First-principles data

Task: estimate the r2SCAN+rVV10 result for (2,4-dimethylpentadienyl)(ethylcyclopentadienyl)ruthenium adsorbed on a full inhibitor layer of (dimethylamino)trimethylsilane (bound by SiMe3(NMe2) + H* → SiC3H9* + C2H7N; 0.7 per nm²) on methyl-terminated amorphous SiO₂ with residual OH (2.8 Si-CH₃ and 1.4 OH per nm²), a model of SiOCH (surface cell area 1.45 nm²) (remark: not checked against measurements; one patch of a glass that a learned potential made; the slab may have a lower form).
Answer: E_ads of the molecule (negative = bound) -0.70 eV

Q: What does optB88-vdW//r2SCAN+rVV10 give for tetrakis(dimethylamido)zirconium adsorbed on clean (0001) surface of ruthenium (surface cell area 1.01 nm²) (remark: not checked against measurements; crowded by its periodic images)?
A: The E_ads of the molecule (negative = bound) is -3.33 eV.

Task: estimate the ωB97M-V//r2SCAN+rVV10 result for H2 adsorbed on a-Al₂O₃ with chemisorbed Ru(EtCp) (OH: 7.2 nm⁻², bound through O, formed from Ru(EtCp)2 + O-H* with EtCpH released) (surface cell area 1.11 nm²) (remark: not checked against measurements; one patch of a glass that a learned potential made; the adsorbed molecule has a nearly broken bond; the slab has a lower form).
Answer: E_ads of the molecule (negative = bound) -0.21 eV

Q: What does ωB97M-V//r2SCAN+rVV10 give for H2 adsorbed on amorphous Si3N4 with 4.3 NH2 and 4.3 NH per nm², carrying the product of Mo(C6H6)2 → Mo(C6H6)* + C6H6 (1.16 nm² cell) (remark: not checked against measurements; includes a rearrangement of the surface; one patch of a glass that a learned potential made; the adsorbed molecule has a nearly broken bond; the precursor's own reaction is doubtful; the slab has a lower form)?
A: The E_ads of the molecule (negative = bound) is -0.19 eV.

Q: What does rev-vdW-DF2//r2SCAN+rVV10 give for MoO2Cl2 adsorbed on a full inhibitor layer of butylphosphonic acid (bound by BuPO3H2 → PC4H10O3* + ½ H2; 5.4 per nm²), less one molecule per cell, on clean (110) surface of tungsten (surface cell area 1.48 nm²) (remark: not checked against measurements; it binds more strongly between the inhibitors; the adsorbed precursor is ionized, so this holds only at about one per cell; the reference layer relaxed to a lower form)?
A: The E_ads of the molecule (negative = bound) is -1.16 eV.